- CaF2 (Fm-3m, No. 225), indium interstitial defect, in the most stable geometry along its diffusion pathway: DFT (r2SCAN) (remark: depends on the cell's size; a rival form or path lies close; not checked against measurements) relaxation volume at charge +1, Fermi level at the top of the valence band 31.0 Å3, relaxation volume (charge state +1, electron reservoir at the CBM) 41.7 Å3
- m-HfO2, complex of a tungsten substitutional on hafnium and a vacancy on the oxygen sublattice, 3-fold Hf-coordinated O site, mean distance 2.08 Å, total magnetic moment 2 μB for q = -2 and 1 μB for q = -3: HISS (remark: the spin is unsure) total mass-weighted distortion ΔQ (-2/-3) 2.43 amu^½ Å, maximum ionic displacement between the -2 and -3 charge states 0.09 angstrom
- amorphous MgAl2O4, reaction Al-O + HF → Al-F + H-O of one molecule with one Al-O bond, at one 1.84 Å bond picked for a low transition state, with the attacked Al bonded to 5 O, and the leaving O to 2 Al and 1 Mg at angles of 94° and 141° to the bond: r2SCAN+rVV10 (remark: not checked against measurements; a learned potential made the glass; the search is unsure in glasses with a metal) pre-reactive complex energy relative to the separated reactants (free molecule and empty glass) -0.57 eV
- Se vacancy with added F near the interface of h-BN on monolayer WSe2, within 1L WSe2, 1.6 Å away from interface no. 1: HSE06+D3(BJ) (remark: one site in one model; one charge is only metastable; includes a wider rearrangement of the stack; this method missed its lab check) trap level Et(-1/-2) measured from EV of the WSe2 monolayer 2.00 eV
- rhombohedral Sb2Te3 (R-3m, No. 166), nickel interstitial defect: hybrid DFT (HSE06) (remark: an unsure finite-size correction; a lower state may be missing; spin-orbit coupling matters here, and is left out; less sure for a partly filled d or f shell; this method missed its lab check) donor level (1+/0) above Ev 0.39 eV, donor level (1+/0) below Ec 0.09 eV
- β-Si3N4(0001) with 6.0 OH and 6.0 NH per nm², after adsorbing 4.0 HF per nm², 1.50 nm² cell: rev-vdW-DF2//r2SCAN+rVV10 (remark: a rebuilt layer, which a real surface needn't reach; the starting surface has a lower form) vacuum level offset between the modified and unmodified surfaces (modified minus unmodified), referenced to the bulk-like region of the slab -0.78 eV
- MeOH adsorbed on Ge(100)-(2×1), with one SH and one H on each dimer, and every SH on the same side of the row, intact molecule, surface coverage 0.78 nm^-2: r2SCAN+rVV10 closest H···O hydrogen-bonding contact, surface S-H as donor 1.94 angstrom, largest O-H bond length change upon adsorption 0.015 angstrom, largest C-O bond length change upon adsorption 0.008 angstrom, largest C-H bond length change upon adsorption 0.007 angstrom
- In dangling bond (back-bonded to two P and one O) near the Al2O3/In-terminated InP(001) interface, 0.4 Å into the InP from interface 2, the lower cation-terminated (001) face of InP against Al2O3, total charge 0, reaction: In-H + H2O → In-OH + H2: HISS + transition-state theory with a kT/h prefactor (remark: one path at one site in one model; an end point may not be fully relaxed; not checked against measurements) log10(k_forward [s⁻¹]), ZPE included, at 125 °C 2.2, log10(k_forward [s⁻¹]), ZPE included, at 400 °C 6.8, log10 of the ZPE-corrected reverse rate constant in s⁻¹ at 125 °C -3.2, log10 of the ZPE-corrected reverse rate constant in s⁻¹ at 400 °C 3.6